{"compound": "MgScZrS4", "space_group": "Imma", "method": "r²SCAN", "mean Bader charge (Mg) [e]": 1.68, "mean Bader charge (Sc) [e]": 1.85, "mean Bader charge (Zr) [e]": 2.05, "mean Bader charge (S) [e]": -1.39}
{"compound": "Ba4CaMo3O12", "space_group": "Immm", "method": "r2SCAN+U", "mean Bader charge (Ba) [e]": 1.59, "mean Bader charge (Ca) [e]": 1.54, "mean Bader charge (Mo) [e]": 2.53, "mean Bader charge (O) [e]": -1.29}
{"compound": "Co3Rh", "space_group": "Pm-3m, no. 221", "method": "r²SCAN", "mean Bader charge (Co) [e]": 0.20, "mean Bader charge (Rh) [e]": -0.59}
{"compound": "tetrahedrite Cu12Sb4S13", "method": "r²SCAN", "mean Bader charge (Cu) [e]": 0.54, "mean Bader charge (Sb) [e]": 1.11, "mean Bader charge (S) [e]": -0.84}
{"compound": "AuAlTe2", "space_group": "P1", "method": "r2SCAN+rVV10", "mean Bader charge (Au) [e]": -0.50, "mean Bader charge (Al) [e]": 2.00, "mean Bader charge (Te) [e]": -0.75}
{"compound": "ScNi5Ge2", "space_group": "Immm, no. 71", "method": "r²SCAN", "mean Bader charge (Sc) [e]": 1.63, "mean Bader charge (Ni) [e]": -0.24, "mean Bader charge (Ge) [e]": -0.21}
{"compound": "Sc3Mg2In3", "space_group": "Immm, no. 71", "method": "r²SCAN", "mean Bader charge (Sc) [e]": 1.17, "mean Bader charge (Mg) [e]": 1.22, "mean Bader charge (In) [e]": -1.98}
{"compound": "LaIrP2", "space_group": "R-3m, no. 166", "method": "r²SCAN", "mean Bader charge (La) [e]": 1.59, "mean Bader charge (Ir) [e]": -0.30, "mean Bader charge (P) [e]": -0.65}
{"compound": "Gd2BiAuO6", "space_group": "P-1, no. 2", "method": "r²SCAN", "mean Bader charge (Gd) [e]": 2.15, "mean Bader charge (Bi) [e]": 1.97, "mean Bader charge (Au) [e]": 1.11, "mean Bader charge (O) [e]": -1.23}
{"compound": "RhTe", "space_group": "P21/c, no. 14", "method": "r²SCAN", "mean Bader charge (Rh) [e]": -0.22, "mean Bader charge (Te) [e]": 0.22}
{"compound": "Mg2(AsO4)F", "space_group": "Cc, no. 9", "method": "r²SCAN", "mean Bader charge (Mg) [e]": 1.78, "mean Bader charge (As) [e]": 2.88, "mean Bader charge (O) [e]": -1.38, "mean Bader charge (F) [e]": -0.91}
{"compound": "C27H41NO8S", "space_group": "P1, no. 1", "method": "r2SCAN+rVV10", "mean Bader charge (C) [e]": 0.26, "mean Bader charge (H) [e]": 0.05, "mean Bader charge (O) [e]": -1.19, "mean Bader charge (N) [e]": -1.39, "mean Bader charge (S) [e]": 1.76}